When the initial uptake of bis(ethylcyclopentadienyl)ruthenium after the inhibitor aniline (100 Pa; a full layer wherever it stays) on bare Ru(0001) against amorphous Si3N4 having 4.3 NH2 and 4.3 NH sites per nm² (precursor at 10 Pa) is calculated with transition-state theory on rev-vdW-DF2//r2SCAN+rVV10 (no better than guessing on published processes) (remark: this method missed its lab check on sticking probabilities; first steps on ideal surfaces, not a film's selectivity; one patch of a glass that a learned potential made; the slab has a lower form; this approach missed its lab check on selectivity; uptake on Ru(0001) may be too high; uptake on Si3N4 is rough), the log10 of the Ru(0001)/Si3N4 uptake rate ratio at 150 °C is 24.3, the log10 of the Ru(0001)/Si3N4 uptake rate ratio at 250 °C is 20.7 and the log10 of the Ru(0001)/Si3N4 uptake rate ratio at 350 °C is 18.0.